DFT results

We ran PBE on the (100) surface of MoReNi4 (C2/m) (3.8 Å film) and found that its average nearest-neighbor distance is 2.529 Å, its slab thickness between the outermost nuclei is 2.505 Å and its shortest interatomic distance d_min is 2.505 Å.
When an isolated sheet of Al5GaSe6 is calculated with PBE, the average nearest-neighbor distance is 2.469 Å, the z_max − z_min of the atomic positions is 4.907 Å, the lattice parameter a is 6.551 Å, the average distance d_avg from Ga to the 4 nearest atoms is 2.523 Å and the average distance d_avg from Al to the 4 nearest atoms is 2.496 Å.